[DFT-r2SCAN] amorphous InGaZnO4 of low density (5.24 g/cm³), O atom (bonded to 2 In and 1 Ga at 1.82 to 2.24 Å), defect-free, quenched sample 4 (remark: such values missed their lab check; a learned potential made the glass): quadrupole coupling C_Q of ¹⁷O = 5.29 MHz, field-gradient asymmetry η = 0.64